r²SCAN predicts that Pd4Zn3Al2 in C2/m has a reflectivity (450 nm) of 38 %, a reflectivity (550 nm) of 65 %, a reflectivity (633 nm) of 70 % and a reflectivity (650 nm) of 71 %.